First-principles data

[DFT (r2SCAN)] Na2MgSnSe4 in I-4: formation energy from the elements = -1.06 eV per atom
[MACE-MPA-0 (machine-learned potential)] (10-10)-oriented Cd5ZnS2Se4 surface in P31m, film thickness 12.6 Å: surface energy = 0.26 J m-2